P₄S₁₀ in No. 2 by DD-r2SCANH -> calculated band gap 4.20 eV
Rb2Pb2O3 in I213 by hybrid DFT (HSE06) -> calculated band gap 2.49 eV
zincblende GaP in No. 216 by DFT (r2SCAN) -> calculated band gap 1.84 eV [measured: band gap 2.25 eV (p-type)]
ScWN3 in R3c by hybrid DFT (HSE06) -> calculated band gap 2.45 eV
In4AsS3 in I4/mmm by DFT (r2SCAN) -> calculated band gap 0.00 eV
InCaO₂Cl in No. 12 by hybrid DFT (HSE06) -> calculated band gap 4.35 eV
AlGeSe in R-3m by hybrid DFT (HSE06) -> calculated band gap 1.34 eV
Pt₃CoO₆ in No. 65 by hybrid DFT (HSE06) -> calculated band gap 1.28 eV
PrNa₂CsSb₂O₆ in No. 147 by r2SCAN+rVV10 (remark: 4f levels left out) -> calculated band gap 3.40 eV
hexagonal YO₃H₃ in No. 176 by hybrid DFT (HSE06) -> calculated band gap 5.58 eV
AlSr₂O₃F in No. 129 by DFT (r2SCAN) -> calculated band gap 4.07 eV
ScY₅N₆ in No. 12 by DFT (r2SCAN) -> calculated band gap 0.54 eV
PtSi3P2 in P1 by hybrid DFT (HSE06) -> calculated band gap 1.02 eV
SnPr₂Si₂Se₈ in No. 9 by hybrid DFT (HSE06) (remark: 4f levels left out) -> calculated band gap 2.31 eV
zincblende GeSi in No. 216 by DD-r2SCANH with spin-orbit coupling -> calculated band gap 1.02 eV [measured: Si0.5Ge0.5 (alloy, amorphous): optical gap 1.45 eV (film, hydrogenated a-Si,Ge:H, about 50 at.% Ge, glow discharge, Tauc plot)]
PtNa₂Te₂ in No. 36 by hybrid DFT (HSE06) -> calculated band gap 1.42 eV
Ni₃ZnB₄O₁₀ in No. 1 by r2SCAN+U -> calculated band gap 4.08 eV
SbAsTeSe2 in R3m by hybrid DFT (HSE06) -> calculated band gap 0.48 eV
InSiS₃ in No. 1 by hybrid DFT (HSE06) -> calculated band gap 3.58 eV
Pd3Te8 in R-3 by DFT (r2SCAN) -> calculated band gap 0.00 eV
AlPO₄ in No. 4 by evGW0 -> calculated band gap 9.97 eV [measured: AlPO4 (phase not stated): optical gap 8.1 eV]
WLa₂O₆ in No. 121 by DFT (r2SCAN) -> calculated band gap 4.54 eV
Ta₂La₃N₆ in No. 139 by DFT (r2SCAN) -> calculated band gap 0.00 eV
Gd₂O₂Te in No. 139 by hybrid DFT (HSE06) -> calculated band gap 2.00 eV